First-principles data

1. Zr<sub>4</sub>Ta<sub>5</sub>Os<sub>2</sub>Al [Amm2], substrate: GaN(0001): r2SCAN misfit strain for the best simple lattice match to GaN(0001) 1.5 %, area of the smallest interface cell matching the GaN(0001) substrate to within 2% 26 Å²